1. GaN (gallium nitride), aluminum replacing gallium next to phosphorus replacing nitrogen, net spin moment: 1 μB for charge +1, 0 μB for charge 0: HSE06 + one-dimensional multiphonon theory (remark: the pair isn't bound at some charges; from an extrapolated curve; near or past the s-wave limit, so it only shows fast capture; such values missed their lab check badly, and real capture can be far faster) direct MPE hole capture cross section at 300 K (initial charge 0) 4.3e-14 cm², direct MPE hole capture cross section at 150 K (initial charge 0) 6.5e-14 cm², direct MPE hole capture cross section at 450 K (initial charge 0) 3.3e-14 cm², direct multiphonon hole capture coefficient at 300 K for the defect in charge state 0 4.3e-07 cm³/s, E_a of the hole-capture cross-section σ_p(T) around 300 K (initial charge state q = 0) -0.02 eV